First-principles data

r2SCAN run on hexagonal La₂O₃, O-site C, on the 1a site with 6 La + 6 O neighbours at a mean 2.94 Å finished: net atomic charge of C from Bader analysis, defect charge state +6 = 2.33 e, net atomic charge of C from Bader analysis, defect charge state +4 = 1.08 e, net atomic charge of C from Bader analysis, defect charge state +2 = -0.09 e, net atomic charge of C from Bader analysis, defect charge state 0 = -1.27 e, net atomic charge of C from Bader analysis, defect charge state -1 = -1.68 e, net atomic charge of C from Bader analysis, defect charge state -2 = -2.04 e
HSE06 run on C adsorbed on free-standing monolayer 1T-SnS₂ (remark: the same atoms are lower as another defect; such sites, shapes and spins missed their lab check) finished: C Bader charge, charge state -2 = -0.80 e
r2SCAN run on cubic Sc₂O₃ (No. 206), Sc-site C, on the 24d site with 6 O neighbours at a mean 2.12 Å finished: net atomic charge of C from Bader analysis, defect charge state +1 = 2.33 e, net atomic charge of C from Bader analysis, defect charge state -1 = 1.20 e
r2SCAN run on ferroelectric LiNbO3 (R3c), interstitial C (remark: this charge state isn't settled) finished: net atomic charge of C from Bader analysis, defect charge state +4 = 2.33 e, net atomic charge of C from Bader analysis, defect charge state +3 = 2.31 e, net atomic charge of C from Bader analysis, defect charge state +2 = 1.30 e, net atomic charge of C from Bader analysis, defect charge state 0 = 0.37 e
r2SCAN run on LiNbO3-type LiTaO₃, Li-site C finished: net atomic charge of C from Bader analysis, defect charge state +3 = 2.34 e, net atomic charge of C from Bader analysis, defect charge state +1 = 1.22 e
r2SCAN+rVV10 run on α-SnO, Sn-site C finished: net atomic charge of C from Bader analysis, defect charge state 0 = 1.17 e
r2SCAN run on zeta-Nb₂O₅, Nb-site C finished: net atomic charge of C from Bader analysis, defect charge state +3 = 2.36 e, net atomic charge of C from Bader analysis, defect charge state -1 = 2.37 e
r2SCAN run on B-Ta2O5 (C2/c), C on O's site, on the 8f site with 2 Ta neighbours at a mean 1.92 Å (remark: this charge state isn't settled) finished: net atomic charge of C from Bader analysis, defect charge state +6 = 2.40 e, net atomic charge of C from Bader analysis, defect charge state +4 = 1.26 e, net atomic charge of C from Bader analysis, defect charge state +2 = 0.25 e, net atomic charge of C from Bader analysis, defect charge state +1 = -0.10 e, net atomic charge of C from Bader analysis, defect charge state -2 = -1.33 e
r2SCAN+rVV10 run on zinc-blende InAs (F-43m), C on In's site (remark: this charge state isn't settled) finished: net atomic charge of C from Bader analysis, defect charge state +1 = -0.77 e
r2SCAN run on tetragonal PbTiO₃ (No. 99), Pb-site C finished: net atomic charge of C from Bader analysis, defect charge state +2 = 2.33 e, net atomic charge of C from Bader analysis, defect charge state 0 = 1.15 e, net atomic charge of C from Bader analysis, defect charge state -2 = 0.27 e
r2SCAN run on HfZrO₄ (No. 65), Zr-site C finished: net atomic charge of C from Bader analysis, defect charge state +4 = 2.33 e, net atomic charge of C from Bader analysis, defect charge state 0 = 2.33 e, net atomic charge of C from Bader analysis, defect charge state -2 = 1.23 e
r2SCAN run on cubic ZnSe, C at an interstitial site finished: net atomic charge of C from Bader analysis, defect charge state +2 = -0.63 e, net atomic charge of C from Bader analysis, defect charge state +1 = -0.75 e, net atomic charge of C from Bader analysis, defect charge state -1 = -0.93 e
r2SCAN+rVV10 run on 2H-MoSe₂ (No. 194), Mo-site C finished: net atomic charge of C from Bader analysis, defect charge state +1 = -0.55 e, net atomic charge of C from Bader analysis, defect charge state -1 = -0.54 e, net atomic charge of C from Bader analysis, defect charge state -2 = -0.54 e
LAK run on C_N substitutional defect in the TiN(001)/m-HfO₂(010)/TiN(001) heterostructure with 3.7 O/nm² in excess, in the electrode's outer plane at interface 1, at a site bonded to 5 Ti, 9.4×10¹³ per cm² (remark: one site in one model) finished: Bader partial charge of C = -1.85 e